With ωB97M-V//PBE0-D3(BJ), we obtain for the gas-phase reaction [Ti(OMe)4]2 → 2 Ti(OMe)4 (remark: not checked against measurements) a dissociation enthalpy at 298 K of 106.8 kJ/mol, a Gibbs energy of reaction at 298 K and 1 bar of 35 kJ/mol, a Gibbs energy of reaction at 500 K and 1 bar of -8 kJ/mol and a Gibbs energy of reaction at 700 K and 1 bar of -47 kJ/mol.
Calculations on the reaction O-H* + HfCp(NMe2)3 → O-Hf(C5H5)(NMe2)2* + HNMe2 (HfCp(NMe2)3 = (cyclopentadienyl)tris(dimethylamido)hafnium) at a full inhibitor layer of hexanethiol (bound by HexSH + OH* → C6H13S* + H2O; 4.2 per nm²), less one molecule per cell, on non-crystalline HfO₂ with 6.7 surface OH groups per square nanometer (lateral cell area: 1.19 nm²) with ωB97M-V//r²SCAN+rVV10 (remark: not checked against measurements; a surface atom is drawn up, over an unknown barrier; one patch of a glass that a learned potential made) yield a reaction energy (from the separated reactants to the adsorbed products) of 0.01 eV and a reaction energy (from the separated reactants to the separated products) of 0.19 eV.
With ωB97M-V//PBE0-D3(BJ), we obtain for the gas-phase reaction [Mo(OiPr)4]2 → 2 Mo(OiPr)4 (remark: not checked against measurements; a ground state's spin is unsure) a dissociation enthalpy at 298 K of 204.6 kJ/mol, a Gibbs energy of reaction at 298 K and 1 bar of 123 kJ/mol, a Gibbs energy of reaction at 500 K and 1 bar of 70 kJ/mol and a Gibbs energy of reaction at 700 K and 1 bar of 18 kJ/mol.
With RPBE, we obtain for SiH3Cl adsorbed on bare NiAl(110) (coverage 1.08 per nm², reacted: split into SiH3 (on Ni) and Cl (on Al and Ni), 1 Si-Cl bond opened) (remark: the same calculation in r2SCAN+rVV10 missed its lab check; other products may be lower) a reactive adsorption energy from the gas (negative if exothermic) of -0.46 eV.
With B2GP-PLYP-D3(BJ)//ωB97X-D3(BJ), we obtain for dissociative ionization of gas-phase VOF by electron impact to give VF⁺ + O + 2e⁻ (remark: not checked against measurements) a thermochemical threshold energy at 0 K of 13.93 eV.
Calculations on O on N's site in a stack of amorphous HfO2 between TiN(001) electrodes (4.2 Å inside the electrode from interface 1, at a site bonded to 6 Ti, 8.6×10¹³ per cm²) with r²SCAN (remark: one site in one model; not checked against measurements) yield a formation energy at the electrode's Fermi level (against O2 molecules and N2 molecules) of -1.70 eV.
With HISS, we obtain for a fluorine-for-carbon substitution next to a silicon vacancy (F_C–V_Si) in 4H-silicon carbide (P6₃mc) (hk configuration, C(h) and Si(k) sites, total magnetic moment 1 μ_B for q = 0 and 0 μ_B for q = -1) (remark: such barriers missed their lab check, and real ones can be far lower) a classical capture barrier from the configuration-coordinate curves (electron capture at charge 0) of 0.35 eV, a Marcus capture barrier (electron capture at charge 0) of 0.36 eV and a Marcus capture barrier (hole capture at charge -1) of 2.02 eV.
With r²SCAN+rVV10, we obtain for the nonpolar orthorhombic Pbcn polymorph of Hf₀.₅Zr₀.₅O₂ at an Ce cation fraction of 6.25% (coherent with the (001) plane of the polar phase at -3% biaxial strain, in its own most stable orientation, one SQS supercell (Hf₁₅Zr₁₅Ce₂O₆₄)) an effective coordination number of O of 2.9 and a mean bond length of O of 2.082 Å.
With HSE06 on r²SCAN geometries, we obtain for an O atom (bonded to 3 In and 1 Ga; to 2 In and 1 Ga without the defect; 3.04 Å from the defect) at an O vacancy holding one H (charge -1; as H on metal; the missing O was bonded to 3 In and 1 Zn; nearest metals Ga at 1.6 Å, In at 1.7 Å, In at 2.4 Å, Zn at 3.0 Å and In at 3.6 Å) in amorphous mixed oxide of indium, gallium and zinc in the atomic proportions 2:1:1 (remark: such values missed their lab check; a learned potential made the glass; metals trap two of the electrons, and in HSE06 such forms are almost never as stable as charge +1) a quadrupole coupling C_Q of ¹⁷O of 4.28 MHz.
Calculations on a Zn atom (bonded to 4 O; 3.39 Å from the defect) at an O vacancy (charge 0; the missing O was bonded to 4 Zn; nearest metals Zn at 1.6 Å, Zn at 1.7 Å, Zn at 1.8 Å, Zn at 1.9 Å and Zn at 2.7 Å) in amorphous In-Ga-Zn oxide (In:Ga:Zn = 1:3:6) with HSE06 on r²SCAN geometries (remark: such values missed their lab check; a learned potential made the glass) yield a quadrupole coupling C_Q of ⁶⁷Zn of 22.6 MHz.
Calculations on CaCu2Si2 (I4/mmm) ((001) top surface, current along [100], single crystal with fully diffuse surfaces) with r²SCAN + a Boltzmann size-effect model (remark: not checked against measurements; its bulk resistivity comes from a calculation that missed its lab check) yield a thin-film resistivity at 295 K (5 nm thick) of 19.4 μΩ cm, a thin-film resistivity at 295 K (10 nm thick) of 15.1 μΩ cm and a thin-film resistivity at 295 K (20 nm thick) of 12.4 μΩ cm.
With r²SCAN+rVV10, we obtain for the reaction O-H* + MoCl5 → O-MoCl4* + HCl at a full inhibitor layer of acetic acid (bound by AcOH + OH* → C2H3O2* + H2O; 3.9 per nm²), less one molecule per cell, on non-crystalline Ta₂O₅ with 4.7 surface OH groups per square nanometer (lateral cell area: 1.27 nm²) (remark: one patch of a glass that a learned potential made; the slab has a lower form) a reacting H-Cl distance at the transition state of 1.53 Å, a reacting Mo-O distance at the transition state of 1.85 Å, a reacting O-H distance at the transition state of 1.24 Å and a reacting Mo-Cl distance at the transition state of 2.76 Å.